Crystal  Case  Functional  Remark  Quadrupole coupling C_Q of ¹⁷O [MHz]
amorphous InGaZnO4 quenched at 270 K/ps  O atom (bonded to 3 Ga at 1.85 to 1.90 Å), defect-free, quenched sample 6  LAK on r2SCAN geometries  such values missed their lab check; a learned potential made the glass  5.15